First-principles data

formula; space group; theory; magnetization M [μB per atom]
CoFeNb₁₀; I4/mmm; HSE; 0.12